GGA-PBEsol gives monoclinic (P21/c) ZrO2 with Pr on 18.8% of the cation sites and compensating vacancies on 4.69% of the O sites (stress-free, one quasi-random Zr26Pr6O61 cell) a mean static permittivity (at fixed strain) of 21.6, a lowest principal static permittivity (at fixed strain) of 18.9, a middle principal static permittivity (at fixed strain) of 22.0 and a highest principal static permittivity (at fixed strain) of 23.9.
PBEsol ΔSCF on r²SCAN+rVV10 geometries predicts that a C atom (bonded to H and 2 C) of intact adsorbed hexafluoroacetylacetone (enol) on aminated monoclinic HfO2(001), with 3.8 bridging NH2 and 3.8 bridging OH per nm² (coverage 0.95 per nm²) (remark: its lab check passed, but had no case like this; the surface is metastable, as it has a lower form; at best metastable, as a reacted form is lower; a bond of the surface opens) has a core-level C 1s binding energy (from the vacuum level of the adsorbate-free surface, calibrated to one measured line) of 289.05 eV.
r²SCAN molecular dynamics predicts that a PKA on the O sublattice of IGZO (InGaZnO₄) (layered, Ga/Zn-ordered structure, axes b < a < c, bonded to 2 Ga and 2 Zn, 182-atom cell at 0 K, kicked about 3° off the line of one of its bonds, towards that neighbour, 3° from pointing at a bonded neighbour, 82° from the c axis, on a line that passes 0.1 Å from the Ga atom 1.9 Å ahead) (remark: not checked against measurements) has an energy stored in the relaxed damage (after a recoil of 35.7 eV) of 6.16 eV.
r²SCAN on r²SCAN+rVV10 geometries gives the 180° domain wall on (010) in polar orthorhombic (Pca21) Hf0.982Si0.018O2 (with the tetragonal pattern reversed and the polar layers in register, which is locally Pbca, one random arrangement of 168 sites) (remark: not checked against measurements) a wall energy of -21 mJ/m².
harmonic transition-state theory on RPBE//rev-vdW-DF2 gives the reaction MoCp2Cl2* → Mo(cyclo[CCHCHCHCH])CpCl2* + H* on Mo(110) precovered with 24.0 B per nm² (supercell area of 1.75 nm²) (remark: the barrier may be too high, as the path starts above the reactants' lowest state; the search may have missed a lower arrangement of the layer; may be too fast, as any rise to the separated fragments isn't counted; further bonds break past the saddle) a log10 of the forward rate constant in s⁻¹ (200 °C) of -0.2, a log10 of the forward rate constant in s⁻¹ (300 °C) of 2.1, a log10 of the forward rate constant in s⁻¹ (400 °C) of 3.8 and a log10 of the reaction probability per collision from the gas (300 °C) of -11.0.
PBE0-D3(BJ)/SMD//B3LYP-D4 gives the conversion of NH₂OH and SiF₂(OH)(CH₂SiH₃) to SiH₃(CH₃) and SiF₂(OH)(ONH₂) in an aqueous medium (in pure water, 1 M undissociated molecules, continuum solvation only) (remark: checked against only a few measurements) a Gibbs energy of reaction at 25 °C of -62.8 kJ/mol.
HSE predicts that an O vacancy in the interfacial region of orthorhombic HfO₂(100) on amorphous SiO₂ (at a depth of 2.1 Å in amorphous SiO₂ from interface 2, 2-fold coordinated by Si) (remark: one site in one model; a metastable level; this method missed its lab check; includes rebonding) has a vertical level above valence band of orthorhombic HfO2 (charge +1 to 0) of 2.62 eV, a relaxation energy after the vertical transition (charge +1 to 0) of 2.05 eV and a mass-weighted displacement ΔQ between the charge states (+1/0) of 3.2 amu^½ Å.
r²SCAN+rVV10 gives a freestanding HfO₂ membrane with (010) faces and 6 cation layers, derived from the polar oIII polymorph (Pca2_1) (polar axis c, 2×1 cell, bare, doped with 1 Al for Hf and 1 interstitial H per 53 Å² cell, dopants in the outermost cation layer at the face with the higher vacuum level before doping) (remark: not checked against measurements) a solution energy (taking up corundum and H2O and giving off monoclinic HfO2) of -1.116 eV per Al and a change on doping in the vacuum-level step (face with the higher vacuum level before doping minus face with the lower vacuum level before doping) of -0.95 eV.
PBEsol on r²SCAN geometries gives Co at an interstitial site (Coᵢ) in iridium monosilicide (IrSi) (Pnma, #62) (remark: not checked against measurements) a solution energy (against bulk Co) of 0.78 eV.
PBEsol on HSE06 geometries gives W on Hf's site in HfZrO4 (Pc) (polar orthorhombic phase, Hf and Zr in alternate (001) planes, charge +1, spin 1/2, about C1 symmetry, nucleus: Zr with 7 O at 2.02 to 2.27 Å, 3.42 Å from the atom with the most spin) (remark: not checked against measurements; the sign means little, as η is near 1) a quadrupole coupling eQVzz/h of ⁹¹Zr of 25.0 MHz.
ωB97M-V/C-PCM//B3LYP-D4 gives H₃PO₄-mediated Si–O bond scission in the SiO₂ model cluster Si(OH)₃-OSiH₃ in water (1 further explicit water, etchant at 1 mol/L, associative path) (remark: this method missed its lab check; the change with temperature is unreliable) a log10 of the Eyring rate per bond in s⁻¹ (80 °C, 1 mol/L of etchant) of -0.2 and a log10 of the Eyring rate per bond in s⁻¹ (160 °C, 1 mol/L of etchant) of 0.2.
r²SCAN ΔSCF predicts that an O atom (neighbours In at 2.05 Å (which has 5 O), In at 2.07 Å (6 O), In at 2.13 Å (6 O); 3.35 Å from the defect) at an O vacancy holding one H (charge +1; as H on metal; the missing O was bonded to 2 In and 1 Ga; nearest metals Ga at 2.0 Å, In at 2.3 Å, In at 2.7 Å, Zn at 3.7 Å and Ga at 3.8 Å) in amorphous phase of In-Ga-Zn-O with 10:1:1 cation stoichiometry (remark: not checked against measurements; a learned potential made the glass; without the cell's charged background, about 0.2 eV higher per unit of positive charge) has a core-level O 1s binding-energy shift (relative to its element's mean in the defect-free film) of -0.12 eV.